Computed values

With ωB97M-V/SMD//B3LYP-D4, we obtain for the third transition state in the aqueous cleavage of the Si-O bond of Si(OH)3-OGa(OH)2(H2O) (a cluster model of a silicate of Ga) by HF with H3O⁺ (3 further explicit waters, etchant at 1 mol/L, its parts already together, associative path; at this point: H transfer) a Si-O Wiberg bond order (bond to the leaving group) of 0.64, a net atomic charge of the silicon centre from intrinsic atomic orbitals of 1.93 e and a leaving-oxygen IAO charge of -0.90 e.
Calculations on the third transition state in the aqueous cleavage of the Si-O bond of Si(CH2CH2CF3)(OH)2-OSiH3 (a cluster model of a low-k film or a silane's monolayer) by HF with H3O⁺ (3 further explicit waters, etchant at 1 mol/L, its parts already together, associative path; at this point: H transfer) with ωB97M-V/SMD//B3LYP-D4 yield a Si-O Wiberg bond order (bond to the leaving group) of 0.34, a net atomic charge of the silicon centre from intrinsic atomic orbitals of 1.85 e and a leaving-oxygen IAO charge of -0.85 e.
With ωB97M-V/SMD//B3LYP-D4, we obtain for the first intermediate in Si–O bond rupture by aqueous HF₂⁻ attack on a Si(OSiH₃)F₂–OSiH₃ cluster representing SiO₂ (1 further explicit water, etchant at 1 mol/L, associative path; at this point: adduct) a Si-O Wiberg bond order (bond to the leaving group) of 0.65, a net atomic charge of the silicon centre from intrinsic atomic orbitals of 2.00 e and a leaving-oxygen IAO charge of -1.00 e.
Calculations on the first saddle point on the aqueous acid-hydrolysis path with H₃O⁺ for Si-O bond cleavage in the SiGe model cluster SiH₂(GeH₃)-OH (3 further explicit waters, etchant at 1 mol/L, associative path; at this point: Si-O forms and H transfer) with ωB97M-V/SMD//B3LYP-D4 yield a Si-O Wiberg bond order (bond to the leaving group) of 0.58, a net atomic charge of the silicon centre from intrinsic atomic orbitals of 0.85 e, a leaving-oxygen IAO charge of -0.77 e and a Si-O Wiberg bond order (forming bond) of 0.12.